First-principles data

zinc-blende GaAs in F-43m, -1.2% biaxial strain in the (110) plane
functional: HSE06@PBE
calculated smallest direct gap: 0.951 eV
observed: unstrained GaAs (cubic, F-43m): band gap 1.4 eV (298 K)